Simulation summary

crystal & symmetry & system & method & remark & result \\
\hline
Sc2HfIn & P4/mmm & - & GGA-PBEsol & - & cell volume per atom 22.0 A^3/atom \\
NpI3 & P63/m & (0001) surface, 9.1 Å film & GGA-PBEsol & not the ground state & largest on-site spin moment 3.872 μ_B \\